First-principles data

Compound	Case	Theory	Zero-point correction to the activation barrier (from the adsorbed state) [eV]	Zero-point correction to the transition-state energy (relative to the separated reactants) [eV]	Zero-point correction to the adsorption energy before reaction [eV]
Si(110), with one H on each top Si atom	etch step (*Si)SiF3 + HF(g) → *SiH + SiF4(g) (HF breaking the last Si-Si back bond; once the site has reacted with 2 HF), 1.25 nm² cell	r2SCAN+rVV10	-0.11	-0.06	0.05